{"formula": "Cd3MgSe6Zn2", "sg": "P3m1, #156", "case": "V(Se) (q = 0) defect (site 3 of 6), 48 atoms per supercell", "xc": "HSE06", "mean radial shift ⟨Δr⟩ of the defect's first neighbours (negative if inward) [angstrom]": -0.403, "largest displacement magnitude among host-lattice atoms [angstrom]": 0.723}
{"formula": "Co3Ga3Ge", "sg": "R-3m, #166", "case": "Co(Ga) (q = 0) defect, 28 atoms per supercell", "xc": "r2SCAN", "mean radial shift ⟨Δr⟩ of the defect's first neighbours (negative if inward) [angstrom]": 0.004, "largest displacement magnitude among host-lattice atoms [angstrom]": 0.066}
{"formula": "AlAsGa7P7", "sg": "Cm, #8", "case": "P(Ga) (q = 0) defect (site 3 of 7), 32 atoms per supercell", "xc": "r2SCAN", "mean radial shift ⟨Δr⟩ of the defect's first neighbours (negative if inward) [angstrom]": -0.020, "largest displacement magnitude among host-lattice atoms [angstrom]": 0.123}
{"formula": "La8GeTe4S3", "sg": "R-3m", "case": "neutral S vacancy, 32-atom cell", "xc": "r2SCAN", "mean radial shift ⟨Δr⟩ of the defect's first neighbours (negative if inward) [angstrom]": 0.060, "largest displacement magnitude among host-lattice atoms [angstrom]": 0.092}
{"formula": "CrFeNi6", "sg": "P4/mmm, #123", "case": "Cr(Ni) (q = 0) defect (next to 4 Cr and 8 Ni), 32 atoms per supercell", "xc": "r2SCAN", "remark": "doubtful", "mean radial shift ⟨Δr⟩ of the defect's first neighbours (negative if inward) [angstrom]": 0.012, "largest displacement magnitude among host-lattice atoms [angstrom]": 0.028}
{"formula": "Al3Cu2Ga", "sg": "P-4m2, #115", "case": "V(Al) (q = 0) defect (site 2 of 3), 48 atoms per supercell", "xc": "r2SCAN", "mean radial shift ⟨Δr⟩ of the defect's first neighbours (negative if inward) [angstrom]": -0.001, "largest displacement magnitude among host-lattice atoms [angstrom]": 0.031}
{"formula": "Al5Ga", "sg": "P-3m1, #164", "case": "V(Ga) (q = 0) defect, 24 atoms per supercell", "xc": "r2SCAN", "mean radial shift ⟨Δr⟩ of the defect's first neighbours (negative if inward) [angstrom]": -0.037, "largest displacement magnitude among host-lattice atoms [angstrom]": 0.076}
{"formula": "GeIrV6", "sg": "Pm-3, #200", "case": "neutral vanadium on the germanium site, 32 atoms per supercell", "xc": "r2SCAN", "mean radial shift ⟨Δr⟩ of the defect's first neighbours (negative if inward) [angstrom]": -0.017, "largest displacement magnitude among host-lattice atoms [angstrom]": 0.020}
{"formula": "CaGe2PdRu", "sg": "I-4m2, #119", "case": "V(Ca) (q = 0) defect, 25 atoms per supercell", "xc": "r2SCAN", "mean radial shift ⟨Δr⟩ of the defect's first neighbours (negative if inward) [angstrom]": -0.002, "largest displacement magnitude among host-lattice atoms [angstrom]": 0.048}
{"formula": "Hf2ZrTiS8", "sg": "P3m1", "case": "neutral Zr-on-Hf antisite (site 1 of 2), 36-atom cell", "xc": "r2SCAN+D3(BJ)", "mean radial shift ⟨Δr⟩ of the defect's first neighbours (negative if inward) [angstrom]": 0.018, "largest displacement magnitude among host-lattice atoms [angstrom]": 0.019}
{"formula": "BaBiBrCa", "sg": "R-3m, #166", "case": "V(Br) (q = 0) defect, 32 atoms per supercell", "xc": "r2SCAN", "mean radial shift ⟨Δr⟩ of the defect's first neighbours (negative if inward) [angstrom]": 0.058, "largest displacement magnitude among host-lattice atoms [angstrom]": 0.172}
{"formula": "Hf2Rh3Y", "sg": "P4/mmm, #123", "case": "Rh(Hf) (q = 0) defect, 24 atoms per supercell", "xc": "r2SCAN", "mean radial shift ⟨Δr⟩ of the defect's first neighbours (negative if inward) [angstrom]": 0.084, "largest displacement magnitude among host-lattice atoms [angstrom]": 0.395}
{"formula": "Cs2HfBrI5", "sg": "I4mm", "case": "neutral I-on-Hf antisite, 36-atom cell", "xc": "PBEsol", "mean radial shift ⟨Δr⟩ of the defect's first neighbours (negative if inward) [angstrom]": 0.195, "largest displacement magnitude among host-lattice atoms [angstrom]": 0.435}
{"formula": "AsSe5Y6", "sg": "C2/m, #12", "case": "V(Se) (q = 0) defect (site 2 of 3), 36 atoms per supercell", "xc": "r2SCAN", "mean radial shift ⟨Δr⟩ of the defect's first neighbours (negative if inward) [angstrom]": -0.046, "largest displacement magnitude among host-lattice atoms [angstrom]": 0.068}
{"formula": "Pb7S2Se2Te3", "sg": "C2/m, #12", "case": "V(Te) (q = 0) defect (site 2 of 2), 42 atoms per supercell", "xc": "r2SCAN", "mean radial shift ⟨Δr⟩ of the defect's first neighbours (negative if inward) [angstrom]": -0.147, "largest displacement magnitude among host-lattice atoms [angstrom]": 0.157}
{"formula": "PdRuV6", "sg": "Pm-3, #200", "case": "Vac(Ru) (q = 0) defect, 32 atoms per supercell", "xc": "r2SCAN", "mean radial shift ⟨Δr⟩ of the defect's first neighbours (negative if inward) [angstrom]": -0.001, "largest displacement magnitude among host-lattice atoms [angstrom]": 0.011}